First-principles data

When Mg on Hf's site next to Si on Hf's site in HfZrO4 in Pc (polar orthorhombic phase, Hf and Zr in alternate (001) planes, charge -2, C1 symmetry, local vibrational mode: the highest of 3, mainly a stretch of O-Si) is calculated with r²SCAN (remark: its lab check passed, but had no case like this), the harmonic wavenumber is 1001 cm-1, the harmonic wavenumber (³⁰Si in place of ²⁸Si at the defect's Si) is 987 cm-1 and the harmonic wavenumber (¹⁸O in place of ¹⁶O at an O 1.60 Å from the defect's Si) is 975 cm-1.
When a pair made of an Y substitutional on Zr and H in an interstitial position in ZrSiO4 in I41/amd, No. 141 (charge 0, C1 symmetry, local vibrational mode: the 3rd highest of 4, in a phonon gap) is calculated with PBEsol at r2SCAN's lattice (remark: its lab check passed, but had no case like this; the structure may be metastable in r2SCAN), the harmonic wavenumber is 791 cm-1.
When the band of the umbrella of CH3 bonded to C (6 modes per cell) at the reacting site after the step N-H* + Mo(NtBu)2(NMe2)2 → N-Mo(NtBu)2(NMe2)* + HNMe2 on NH2/NH-terminated β-Si3N4(0001) (6.0 NH2 nm⁻², 6.0 NH nm⁻²) (1.5 nm² supercell) is calculated with r2SCAN+rVV10 (remark: such values missed their lab check in r2SCAN+rVV10; the product may have lower forms), the harmonic wavenumber (intensity-weighted mean) is 1370 cm-1 and the harmonic wavenumber with D in place of H is 1040 cm-1.
When the band of the bend of OH bonded to Si (mixed with the Si-O stretch of OH bonded to Si; motion of the slab's own bonds; 5 modes per cell) at the reacting site after the step O-SiMe3* + Si2Cl6 → O-Si(SiCl3)Cl2* + SiMe3Cl (earlier: SiMe3(NMe2) binds at O-H and loses NMe2 as HNMe2; SiCl3 = trichlorosilyl) on (101) surface of α-cristobalite SiO2 with 4.9 Q³ silanols/nm² (1.6 nm² supercell) is calculated with r2SCAN+rVV10 (remark: such values missed their lab check in r2SCAN+rVV10; the product may have lower forms), the harmonic wavenumber (intensity-weighted mean) is 875 cm-1 and the harmonic wavenumber with D in place of H is 722 cm-1.
When the band of the symmetric Ru-C stretch of CH2 bonded to C and three Ru (mixed with the skeletal bend at Ru bonded to C and 9 Ru; one mode per cell) at the reacting site before the step Et* → CH2=CH2* + H* (earlier: Et is adsorbed alone) on bare (0001)-oriented Ru (1.0 nm² supercell) is calculated with rev-vdW-DF2 (remark: such values missed their lab check in r2SCAN+rVV10), the harmonic wavenumber is 357 cm-1.
We ran GGA-PBEsol on the band of the torsion of OH bonded to Mo (mixed with the bend of OH bonded to two Al; antisymmetric Al-O stretch of OH bonded to two Al; one mode per cell) at the reacting site after the step O-MoF5* + H2O → O-MoF4(OH)* + HF (earlier: MoF6 binds at O-H and loses F as HF) on (0001)-oriented α-Al2O3 with a hydroxylated surface (15.3 bridging OH sites/nm²) (1.4 nm² supercell) (remark: such values missed their lab check in r2SCAN+rVV10; the product may have lower forms; less sure, as it couples to atoms that were held) and found that its harmonic wavenumber is 541 cm-1.
We ran r²SCAN on a pair made of a Be substitutional on B and H in an interstitial position in zinc-blende BAs (charge 0, Cs symmetry, local vibrational mode: the 3rd highest of 5) (remark: may lie within the host's longitudinal optical band) and found that its harmonic wavenumber is 750 cm-1, its harmonic wavenumber (64-site cell, one k-point) is 756 cm-1 and its harmonic wavenumber (D in place of the defect's H) is 745 cm-1.
We ran PBEsol at r2SCAN's lattice on B on Si's site next to P on Si's site in 3C-SiC in F-43m (3C polytype, charge 0, Cs symmetry, local vibrational mode: the highest of 4, mostly of atoms other than the defect's P and B, in a phonon gap) (remark: its lab check passed, but had no case like this) and found that its harmonic wavenumber is 712 cm-1.
We ran HSE06 at r2SCAN's lattice on Ga on Mg's site next to interstitial H in MgO in Fm-3m (charge 0, C3v symmetry, local vibrational mode: the 2nd highest of 2, a bend or wag of H across its bond to Ga, 2-fold degenerate) and found that its harmonic wavenumber is 1160 cm-1.
When the band of the Mo-O stretch of O bonded to Mo (the higher in wavenumber of 2 such; one mode per cell) at the reacting site after the step O-H* + O-MoO2Cl* → (O)2MoO2* + HCl (earlier: MoO2Cl2 binds at O-H and loses Cl as HCl) on amorphous InGaZnO4 with 6.9 OH/nm² (1.2 nm² supercell) is calculated with r2SCAN+rVV10 (remark: such values missed their lab check in r2SCAN+rVV10; one small patch, and a learned potential made the glass; the product may have lower forms), the harmonic wavenumber is 1003 cm-1 and the harmonic wavenumber with D in place of H is 1003 cm-1.
When a pair made of a Nb substitutional on W and H in an interstitial position in 2H-WSe2 (2H polytype, at the measured lattice, charge 0, C2v symmetry, local vibrational mode: the 2nd highest of 4) is calculated with r²SCAN, the harmonic wavenumber is 1358 cm-1 and the harmonic wavenumber (D in place of the defect's H) is 962 cm-1.
We ran rev-vdW-DF2 on the band of the C-H stretch of CH bonded to two C and O (one mode per cell) at the reacting site after the step AlMe2(OiPr) → AlMe(OiPr)* + Me* on bare (110)-oriented Mo (1.1 nm² supercell) (remark: such values missed their lab check in r2SCAN+rVV10; the product may have lower forms) and found that its harmonic wavenumber is 2684 cm-1.
When Zr on La's site next to interstitial H in hexagonal La2O3 in P-3m1 (charge 0, C1 but nearly Cs symmetry, local vibrational mode: the 2nd highest of 5) is calculated with RPBE at r2SCAN's lattice (remark: the structure may be metastable in r2SCAN), the harmonic wavenumber (70-site cell, one k-point) is 911 cm-1.
We ran r2SCAN+rVV10 on the band of the Al-N stretch of NH3 bonded to Al (mixed with the motion of the slab's own bonds; wag of NH2 bonded to Al; 5 modes per cell) on AlN(0001) with a full mixed monolayer on the first-layer Al atoms (75% NH2, 25% NH3) (1.0 nm² supercell) (remark: the slab has an unscreened polarization field) and found that its harmonic wavenumber (intensity-weighted mean) is 582 cm-1 and its harmonic wavenumber with D in place of H is 498 cm-1.
When a pair made of a N substitutional on O and a Na substitutional on Zn in wurtzite ZnO (charge +4, C1 symmetry, local vibrational mode: the highest of 5 found about its light atoms, mainly a stretch of O-N) is calculated with r²SCAN (remark: its lab check passed, but had no case like this; further local modes may be missing), the harmonic wavenumber is 1360 cm-1, the harmonic wavenumber (¹⁵N in place of ¹⁴N at the defect's N) is 1335 cm-1 and the harmonic wavenumber (¹⁸O in place of ¹⁶O at an O 1.25 Å from the defect's N) is 1330 cm-1.
When the band of the rock of CH3 bonded to Ir (2 modes per cell) at the reacting site before the step Me* → CH2* + H* (earlier: Me is adsorbed alone) on bare (111)-oriented Ir (1.0 nm² supercell) is calculated with GGA-PBEsol (remark: such values missed their lab check in r2SCAN+rVV10), the harmonic wavenumber (intensity-weighted mean) is 725 cm-1.
We ran RPBE at r2SCAN's lattice on a pair made of a N substitutional on O and H in an interstitial position in tetragonal GeO2 (charge +1, Cs symmetry, local vibrational mode: the 3rd highest of 3, a bend or wag of H across its bond to O) and found that its harmonic wavenumber is 940 cm-1.
We ran HSE06 at r2SCAN's lattice on a pair made of a Zr substitutional on Ga and H in an interstitial position in beta-Ga2O3 (charge 0, at a 6-fold site of Ga, Cs symmetry, local vibrational mode: the 3rd highest of 3) and found that its harmonic wavenumber (80-site cell, one k-point) is 1169 cm-1.
We ran HSE06 at r2SCAN's lattice on a pair made of a N substitutional on P and an In-site vacancy in zinc-blende InP (charge -3, C3v symmetry, local vibrational mode: the highest of 2, 2-fold degenerate) and found that its harmonic wavenumber (64-site cell, one k-point) is 593 cm-1.
We ran GGA-PBEsol on the band of the symmetric Si-Cl stretch of Cl bonded to Si (mixed with the Si-Si stretch of SiH bonded to two Cl and Si; one mode per cell) at the reacting site after the step SiHCl3(g) → SiHCl2* + Cl* (at two neighbouring top atoms (bare Si and bare Si)) on H-terminated Si(111) (apart from the reaction site) (1.2 nm² supercell) (remark: the product may have lower forms) and found that its harmonic wavenumber is 530 cm-1.
When a pair made of a B substitutional on Si and a P substitutional on Si in hafnon (HfSiO4) (charge 0, Cs symmetry, local vibrational mode: the 3rd highest of 6, in a phonon gap) is calculated with r²SCAN (remark: its lab check passed, but had no case like this), the harmonic wavenumber is 817 cm-1 and the harmonic wavenumber (¹⁰B in place of ¹¹B at the defect's B) is 847 cm-1.
We ran GGA-PBEsol on the band of the W-O stretch of O bonded to Hf and three W (mixed with the Hf-O stretch of O bonded to Hf and three W; Hf-O stretch of O bonded to Hf and two W; the highest in wavenumber of 3 such; one mode per cell) at the reacting site after the step HfCl4 → HfCl3* + Cl* on O/W(110) (2×1), 0.5 ML in threefold hollow sites (1.1 nm² supercell) (remark: such values missed their lab check in r2SCAN+rVV10; the product may have lower forms) and found that its harmonic wavenumber is 559 cm-1.
We ran r2SCAN+rVV10 on the band of the Ge-H stretch of GeH bonded to three Ge (one mode per cell) at the reacting site before the step S-H* + MoO2Cl2 → S-MoO2Cl* + HCl on (SH + H)/Ge(100)-(2×1) with one pair on every dimer and all pairs oriented alike along the row (1.3 nm² supercell) and found that its harmonic wavenumber is 2056 cm-1, its anharmonic wavenumber (Morse estimate) is 1974 cm-1 and its harmonic wavenumber with D in place of H is 1464 cm-1.
We ran HSE06 at r2SCAN's lattice on a pair made of a P substitutional on Ge and a Si-site vacancy in zinc-blende Si0.5Ge0.5 in F-43m, No. 216 (an ordered alloy, charge -1, C3v symmetry, local vibrational mode: the only one, 2-fold degenerate) (remark: the ground state's spin is unsure; another spin is lower in r2SCAN) and found that its harmonic wavenumber (64-site cell, one k-point) is 445 cm-1.